DFT results

R-Nb2O5 [C2/m], -1.2% uniaxial strain along [001]
functional: HSE06
a: 12.88 Å
unit-cell parameter b: 3.812 Å
c: 3.919 Å
ρ_calc: 4.590 g/cc
mean NN distance: 1.847 Å
shortest center-to-vertex distance in the Nb coordination polyhedron: 1.768 Å
measured: unstrained Nb2O5 (phase not stated): density 4.5 g/cm³

Ti₄BC [Imma], at 4 GPa
functional: r2SCAN
a: 6.080 Å
unit-cell parameter b: 6.172 Å
c: 8.684 Å
ρ_calc: 4.368 g/cc
mean NN distance: 2.115 Å
shortest center-to-vertex distance in the Ti coordination polyhedron: 2.107 Å

Ca₂Co₃Ag [R-3m]
functional: PBEsol
a: 5.000 Å
c: 13.54 Å
ρ_calc: 6.199 g/cc
mean NN distance: 2.684 Å

BiS [P-3m1]
functional: r²SCAN+D3(BJ)
a: 4.094 Å
c: 22.78 Å
ρ_calc: 7.264 g/cc
mean NN distance: 2.821 Å
measured: BiS (phase not stated): density 7.7 g/cm³

Ga₆Al₂Se₅S₃ [P3m1]
functional: HSE06+D3
a: 3.688 Å
c: 32.44 Å
ρ_calc: 4.188 g/cc
mean NN distance: 2.405 Å
shortest center-to-vertex distance in the Ga coordination polyhedron: 2.365 Å
maximum first-shell bond length around gallium: 2.505 Å

C₅H₅Cl₃Hf [P2₁/m], at 1.5 GPa
functional: HSE06+D3
a: 6.336 Å
unit-cell parameter b: 10.35 Å
c: 6.546 Å
ρ_calc: 3.011 g/cc
mean NN distance: 1.435 Å
average of the 8 shortest interatomic distances from the Hf site: 2.399 Å

HfTi₃Si₄ [Pmmm], -3% uniaxial strain along [100]
functional: r2SCAN
a: 3.586 Å
unit-cell parameter b: 4.356 Å
c: 7.708 Å
ρ_calc: 5.993 g/cc
mean NN distance: 2.613 Å
shortest center-to-vertex distance in the Si coordination polyhedron: 2.582 Å

Sr₃BiO₆ [R-3]
functional: r2SCAN
a: 6.222 Å
c: 14.80 Å
ρ_calc: 5.700 g/cc
mean NN distance: 2.215 Å

MgMnRu₂ [R-3m], +1.5% biaxial strain in the (0001) plane
functional: PBEsol
a: 4.293 Å
c: 10.23 Å
ρ_calc: 8.584 g/cc
mean NN distance: 2.549 Å
shortest center-to-vertex distance in the Mg coordination polyhedron: 2.574 Å
maximum first-shell bond length around magnesium: 2.616 Å

Rh₄P₄Se₃S [R3]
functional: HSE06
a: 8.108 Å
c: 9.997 Å
ρ_calc: 7.042 g/cc
mean NN distance: 2.280 Å

TiAl3Cu12 [Fmm2], -0.5% uniaxial strain along [100]
functional: r2SCAN
a: 8.390 Å
unit-cell parameter b: 10.23 Å
c: 9.066 Å
ρ_calc: 7.608 g/cc
mean NN distance: 2.525 Å
shortest center-to-vertex distance in the Cu coordination polyhedron: 2.509 Å

Mn₃Ge [Pm-3m]
functional: PBEsol
a: 3.593 Å
ρ_calc: 8.499 g/cc
mean NN distance: 2.541 Å
shortest center-to-vertex distance in the Mn coordination polyhedron: 2.541 Å
maximum first-shell bond length around manganese: 2.541 Å